- gas-phase protolysis Al(CH3CH(CH3)O)(CH3)2 + N2H4 → Al(CH3CH(CH3)O)(NH2NH)(CH3) + CH4: ωB97X-D3(BJ) bond length r(Al–C) (reactant 1, reacting bond) 1.95 Å, Mayer bond index for the Al-C bond that reacts in the first reactant 1.08, Hirshfeld charge of Al in the first reactant 0.61 e, length of the reacting H–N bond in the second reactant 1.02 Å, Mayer bond order of the reacting H-N bond in the second reactant 0.99
- product complex for the gas-phase ligand-exchange reaction GaH2(CH3) + AlH3 → GaH3 + AlH2(CH3), singlet spin state: ωB97X-D3(BJ) r_Al–C (bond formed during the reaction) 1.94 Å, aluminum-carbon bond order from Mayer analysis for the bond that the reaction forms 1.10
- gas-phase insertion Al(CH3CH(CH3)O)(CH3)2 + GeH2 → Al(CH3CH(CH3)O)(GeH2CH3)(CH3): ωB97X-D3(BJ) interatomic distance of the former Al–C bond in the product 3.72 Å, Mayer bond index for the cleaved Al-C bond in the product 0.00, distance between the newly bonded Al and Ge atoms in the product 2.46 Å, MBO(Al–Ge) for the new bond in the product 0.93, distance between the newly bonded Ge and C atoms in the product 1.97 Å, MBO(Ge–C) for the new bond in the product 1.07
- transition state of the gas-phase ligand exchange Ir(EtCp)(cod) + AlH3 → IrH(cod) + AlH2(EtCp), singlet path, step 1 of 2; cod: 1,5-cyclooctadiene: ωB97X-D3(BJ) r_Al–C (bond formed during the reaction) 2.29 Å, aluminum-carbon bond order from Mayer analysis for the bond that the reaction forms 0.42